OScTi (P4/nmm) was studied in GGA-PBEsol, where its shear modulus μ equals 86 GPa and its Young's modulus of elasticity equals 218 GPa.

GeO6Si2 (C2/c) was studied in r²SCAN, where its shear modulus μ equals 25 GPa and its Young's modulus of elasticity equals 57 GPa.

Within r²SCAN+U, Ba2Mn(OH)6 (P21/c) is found to have a shear modulus μ of 20 GPa and a Young's modulus of elasticity of 53 GPa.

Within r²SCAN, orthorhombic bismuth niobate is found to have a shear modulus μ of 35 GPa and a Young's modulus of elasticity of 92 GPa.

Within r²SCAN, CuGeLi (P-6m2) is found to have a shear modulus μ of 38 GPa and a Young's modulus of elasticity of 97 GPa.

GdLaO2 (R-3m) was studied in r²SCAN, where its shear modulus μ equals 80 GPa and its Young's modulus of elasticity equals 196 GPa.

Within r²SCAN, ordered Mg0.5Cd0.5Ag3 (Pmm2) is found to have a shear modulus μ of 27.4 GPa and a Young's modulus of elasticity of 74.9 GPa.

Ni2Se3 (P-31c) was studied in r²SCAN+rVV10, where its shear modulus μ equals 38 GPa and its Young's modulus of elasticity equals 98 GPa.

CaGa4O7 (C2/c) was studied in r²SCAN, where its shear modulus μ equals 37 GPa and its Young's modulus of elasticity equals 99 GPa.

4H hexagonal elemental silver was studied in r²SCAN, where its shear modulus μ equals 29 GPa and its Young's modulus of elasticity equals 80 GPa. Measurements on Ag (Fm-3m) find a shear modulus of 28 GPa (single crystal). Measurements on Ag (fcc, Fm-3m) find a Young's modulus of 82.7 GPa.

Within r²SCAN+U, CuP3O9 (P212121) is found to have a shear modulus μ of 43 GPa and a Young's modulus of elasticity of 101 GPa.

PrSmTe3 (Pnma) was studied in r²SCAN, where its shear modulus μ equals 28 GPa and its Young's modulus of elasticity equals 73 GPa.